First-principles data

The P–P complex (P_C–P_Si) in 4H-SiC (space group #186) (4H polytype, charge +1, spin 1/2, on the hexagonal site of C and the quasi-cubic site of Si, about Cs symmetry, nucleus: C with 1 P at 1.80 Å and 3 Si at 1.90 to 1.91 Å, 1.8 Å from the atom with the most spin) was studied in PBEsol on HSE06 geometries (remark: this charge is never the stable one), where its carbon-13 contact hyperfine coupling equals 62.0 MHz, its anisotropic ¹³C HFC A_aniso (A∥ = A_iso + 2A_aniso) equals 1.08 MHz and its local spin population from Voronoi analysis equals 0.033 electrons.